First-principles data

We ran r2SCAN meta-GGA on Na2CdS2 in Ibam and found that its E_f is -1.07 eV/atom.